Calculated properties

Within r²SCAN, Ru (space group Fm-3m) (in uniaxial strain normal to (110), lateral lattice held) (remark: not checked against measurements; run without spin, though a magnetic state lies lower at the highest stress; approximate; only a few wavevectors were tested) is found to have a critical true stress σc (phonon instability occurs first) of 22.5 GPa and an engineering strain at which the crystal first becomes unstable in tension of 4.4 %.